With HSE, we obtain for the (001) surface plane of Hf2Zn3 [Cmcm, orthorhombic] (6.3 Å thick layer) a calculated bandgap energy of 0.00 eV.
Calculations on Si substituting for As in Ca5As3 [P63/mcm] (16.7% Si) with LDA yield a N(E) within ~0.4 eV of EF of 0.267 states/eV per atom.